r2SCAN+SOC gives AgAu4 (space group I4/m) a density of states within about 0.4 eV of the Fermi level of 0.271 states/eV per atom.

MS-PBEl predicts that a neutral Zr-on-Sb antisite (next to 3 Ti and 3 Zr) in ZrTi3Sb2P2 (space group P3m1) (32-atom cell) has a density of states within about 0.4 eV of the Fermi level of 0.563 states/eV per atom.

rVV10 gives CrSb3S8 (space group R-3m) a density of states within about 0.4 eV of the Fermi level of 0.319 states/eV per atom, a spin polarisation near the Fermi level of -9.98 %, a shear modulus (Hill average) of 21.27 GPa, a Young's modulus (Hill average) of 53.53 GPa, an elastic constant C11 of 117.6 GPa and an elastic constant C12 of 32.52 GPa.

r2SCAN+D3(BJ)+SOC gives the point defect I_Te in Cu2SiTe4 (space group I-42m) (3.12% I) a density of states within about 0.4 eV of the Fermi level of 0.561 states/eV per atom.